intermetallic InGa4Al (space group #12) / r2SCAN / partial DOS of In 5s states at EF per eV and In atom 0.12 / partial DOS of In 5p states at EF per eV and In atom 0.20 / partial DOS of Ga 4s states at EF per eV and Ga atom 0.083 / partial DOS of Ga 4p states at EF per eV and Ga atom 0.22 / partial DOS of Al 3p states at EF per eV and Al atom 0.20